First-principles data

[PBEsol] trigonal GeSi11 [P3m1]: density ρ = 2.608 g/cc, mean NN distance = 2.355 Å, unit cell dimension a = 3.855 Å, c = 18.88 Å, average Ge-site bond length (4 nearest neighbors) = 2.381 Å
[PBE] monoclinic PdRuGe2 [P21], +2.4% equibiaxial strain in (001): unit cell dimension a = 5.009 Å, b = 5.062 Å, c = 4.862 Å, density ρ = 9.504 g/cc, mean NN distance = 2.497 Å, minimum distance from Pd to its nearest neighbors = 2.521 Å
[PBE] Ge5SiN8 [F-43m], +1.5% uniaxial strain along [001]: density ρ = 5.969 g/cc, mean NN distance = 1.901 Å, minimum distance from Si to its nearest neighbors = 1.833 Å, distance from silicon to the furthest atom in its first coordination sphere = 1.833 Å, average strain perpendicular to the loading direction = -0.418 %
[PBEsol] tetragonal PbZnSc2 [P4/mmm]: electronic DOS in a window of about ±0.2 eV centered on the Fermi energy = 0.644 states/eV per atom, ⟨v_F⟩ = 3.151 10⁵ m/s
[PBE+U] orthorhombic MnInCa2O5 [Ima2]: unit cell dimension a = 15.86 Å, b = 5.618 Å, c = 5.448 Å
[SCAN] Ga2AsSb [P3m1] (remark: doubtful: it includes the strain energy of another functional's geometry): formation energy from the elements = -0.21 eV atom⁻¹
[optB86b-vdW] trigonal Ga4Li4S3Se5 [P3m1] (remark: doubtful: it includes the strain energy of another functional's geometry): formation energy from the elements = -0.60 eV atom⁻¹
[PBEsol] orthorhombic ZnMgSe2 [Cmmm]: calculated E_gap = 1.65 eV
[rev-vdW-DF2] trigonal TiO2 [P3221], +0.8% equibiaxial strain in (0001): softest optical mode frequency at q = 0 (negative if unstable) = 103.7 cm^-1
[REBO (force field)] MoS2, sheet, +1.5% uniaxial strain along a shortest lattice vector: strain energy E_s = 2.821 meV per atom, uniaxial stress as force per unit width (positive for tension) = 2.073 N/m
[PBE] orthorhombic AlGa3InP5 [Imm2]: density ρ = 3.828 g/cc, mean NN distance = 2.408 Å, unit cell dimension a = 3.953 Å, b = 3.956 Å, c = 28.07 Å, average P-site bond length (4 nearest neighbors) = 2.426 Å
[PBE] CoNiAl2 [Pmm2], -0.5% uniaxial strain along [001]: atomic volume = 12.4 Å^3/atom
[revPBE] BeSO4 [F-43m] (remark: doubtful): orientationally averaged effective hole mass (harmonic average) = 1.501 mₑ
[PBE] tetragonal Co6NbTa [P4/mmm], +2.4% [001] uniaxial strain: unit cell dimension a = 3.605 Å, c = 7.437 Å, density ρ = 10.78 g/cc, mean NN distance = 2.549 Å, minimum distance from Nb to its nearest neighbors = 2.549 Å, distance from niobium to the furthest atom in its first coordination sphere = 2.588 Å
[PBE] orthorhombic SnTiPb2O6 [Pmm2]: orientationally averaged effective hole mass (harmonic average) = 0.632 mₑ
[HSE06@PBE] Bi2Sb2Te3Se3, ultrathin sheet, in-plane strain: +0.8%, biaxial: calculated E_g^dir = 1.113 eV